DFT results

[OFR2] tetragonal PtPd9Sn2 (space group P4/mmm): density of states within about 0.4 eV of the Fermi level = 0.918 states/eV per atom